Computed values

## ThBe2Se4 in C222, (021) face
HSE06, with the vacuum from r2SCAN+rVV10 results
ionisation energy calculated with HSE06: 6.14 eV
depth of the HSE06 conduction band minimum below the vacuum level: 4.64 eV